DFT results

- CoFe3 in P4/nmm, tetragonal: HSE06 hybrid DFT magnetic moment 2.60 μ_B/atom; vs lab value: CoFe3 (phase not stated): saturation moment per atom = 2.5 μB (approximate peak value of Fe-Co alloys near this composition)
- BaCuZn2(11-20) surface in R-3m, rhombohedral, 6.4 Å thick layer: r2SCAN+SOC E_vac − EF 2.78 eV
- AlAsGa3N3 in Pm, monoclinic, V_{N}⁰ (site 4 of 6), 32-atom supercell: HSE06 hybrid DFT DOS within ~0.4 eV of EF 0.073 states/eV per atom
- AlGa3Ge4O14 in P1: GGA-PBEsol excess enthalpy over a mechanical mixture of C2/c Al2Ge2O7 and C2/c Ga2Ge2O7 1.021 meV/atom
- Mn3Ta in P3m1, trigonal, V_{Mn}⁰ (site 2 of 5), 36-atom supercell: r2SCAN meta-GGA (remark: not the ground state; doubtful) average outward movement of the atoms coordinating the defect site -0.092 Å, greatest distance moved by any host atom 0.125 Å
- Na2PtS2 in Cmc21, (100) surface, 3.6 Å film: GGA-PBEsol γ_surf 0.67 J/m^2
- titanium(II) chloride (TiCl2), atomically thin sheet: HISS theoretical largest energy gap near the Fermi level 1.499 eV, theoretical energy of the lowest unoccupied state relative to the highest occupied state 1.499 eV
- MoNTa(11-20) surface in R3m, rhombohedral, 4.4 Å thick layer: BEEF-vdW DOS within ~0.2 eV of EF 0.558 states/eV per atom
- Hg7Te8Zn in Amm2, orthorhombic, V_{Te}⁰ (site 4 of 5), relative to the pure elements, supercell of 32 atoms: r2SCAN+D3(BJ)-ATM formation energy E_f 1.50 eV
- magnesia (MgO), Ga_{Mg}, 3.7% Ga doping: HSE06 hybrid DFT theoretical largest energy gap near the Fermi level 4.412 eV, theoretical energy of the lowest unoccupied state relative to the highest occupied state 0.800 eV; vs lab value: undoped MgO (Fm-3m): band gap = 7.7 eV (approximate)
- AsIn5P4(100) surface in I-4, tetragonal, 14.0 Å thick layer: r2SCAN meta-GGA γ_surf 0.95 J/m^2
- CdGeK2S4 in I-42m, tetragonal: PBEsol+D3(BJ) (remark: doubtful) conduction-band effective mass 0.56 m_0